DFT results

Compound & Case & Theory & Remark & Result \\
\hline
Ge(111), with one H on each top Ge atom & etch step (*Ge)SiBr3 + HF(g) → *GeH + SiBr3F(g) (HF breaking the last Si-Ge back bond), 1.25 nm² cell & HSE06-D3(BJ)//r2SCAN+rVV10 with a ωB97M-V cluster correction & r2SCAN+rVV10 missed its lab check on barriers & E(TS) − E(adsorbed reactants) 2.11 eV; transition-state energy minus the sum of the isolated reactant energies 1.92 eV; reverse activation energy relative to the adsorbed products 2.84 eV \\
(0001)-oriented β-Si$_{3}$N$_{4}$ covered by NH$_{2}$ and NH species at respective areal densities of 6.0 and 6.0 per nm² & etch step (*N)2(*NH)SiF + HF(g) + MeOH(g) → (*N)2SiF2···*NH2 + CH3OH(g) (HF adding across the Si-N back bond (to *NH), with MeOH as the proton's relay), 1.50 nm² cell & rev-vdW-DF2//r2SCAN+rVV10 & r2SCAN+rVV10 missed its lab check on barriers; a higher saddle may lie on the way & E(TS) − E(adsorbed reactants) 1.29 eV; transition-state energy minus the sum of the isolated reactant energies -0.14 eV; reverse activation energy relative to the adsorbed products 0.33 eV; effective activation energy E$_{a}$,eff (largest rise from any state to any subsequent state, desorption included) 1.60 eV \\
hydroxylated (101) surface of α-cristobalite SiO$_{2}$, 4.9 OH nm⁻², all single silanols & reaction O-VO(OiPr)2* → O-VHO(OiPr)* + Me2C=O (β-hydride elimination; following O-H* + VO(OiPr)3 → O-VO(OiPr)2* + iPrOH; the grafted V is bonded to one O of the surface), 1.63 nm² cell & ωB97M-V//r2SCAN+rVV10 & not checked against measurements & forward activation energy 1.88 eV; reverse activation energy from the adsorbed products 0.35 eV; E$_{a}$,overall incl. desorption (largest energy increase from any state to a later one) 2.36 eV \\
hydroxylated α-Al2O3(0001), with 15.3 bridging OH per nm² & reaction Cr(CO)6 → Cr(CO)5* + CO (neutral ligand's displacement), 1.37 nm² cell & rev-vdW-DF2//r2SCAN+rVV10 & not checked against measurements; the saddle may be that of another motion & surface reaction barrier from the adsorbed reactant, E$_{act}$ 1.66 eV; ΔE‡ measured from the infinitely separated reactants 1.30 eV; reverse activation energy from the adsorbed products 0.81 eV; E$_{a}$,overall incl. desorption (largest energy increase from any state to a later one) 1.66 eV \\
H-covered Si(111) with one adatom bound to each topmost Si & etch step (*Si)SiBr3 + HBr(g) → *SiH + SiBr4(g) (HBr breaking the last Si-Si back bond; once the site has reacted with 2 HBr), 1.15 nm² cell & r2SCAN+rVV10 & this method missed its lab check on barriers & E(TS) − E(adsorbed reactants) 1.31 eV; transition-state energy minus the sum of the isolated reactant energies 1.10 eV; effective activation energy E$_{a}$,eff (largest rise from any state to any subsequent state, desorption included) 1.31 eV \\